DFT results

We ran vdW-DF-cx on tetragonal AgCu2GaO4 [I-42m, no. 121] (remark: doubtful: it relaxed to a cell whose proportions differ from the given one's by over 8%) and found that its volume is 11 Å³/atom.
We ran r2SCAN meta-GGA on ZrTaTi2Ge2 [P4mm] and found that its volume is 17 Å³/atom.
We ran r2SCAN meta-GGA on orthorhombic MgY2Ni [Cmmm, no. 65] and found that its volume is 24 Å³/atom.
We ran PET-OMat-S (machine-learned potential) on rhombohedral RhSc2AlS6 [R-3, no. 148] and found that its volume is 19 Å³/atom.